DFT results

[B3LYP-D4/C-PCM] the first intermediate in the aqueous oxidation of the Si-Sb bond of SiH2(OH)-SbH2 (a cluster model of antimony-doped silicon) by H2O2 with NH3, 3 further explicit waters, etchant at 1 mol/L, its parts already together, multistep oxidation; at this point: adduct: interatomic distance r(Si-Sb) for the bond to the departing group = 2.841 Å
[B3LYP-D4/C-PCM] second transition state in the aqueous cleavage of the Si-Sb bond of SiH2(OH)-SbH2 (a cluster model of antimony-doped silicon) by water (helped by H3PO4), 3 further explicit waters, etchant at 1 mol/L, direct path with no adduct; at this point: H transfer: interatomic distance r(Si-Sb) for the bond to the departing group = 4.304 Å, magnitude of the imaginary wavenumber = 1115 1/cm